DFT results

At the r²SCAN level, BaHCl (P4/nmm) shows an average second-order on-site IFC of Ba atoms of 80 N/m, an average second-order on-site IFC of H atoms of 38 N/m and an average second-order on-site IFC of Cl atoms of 40 N/m.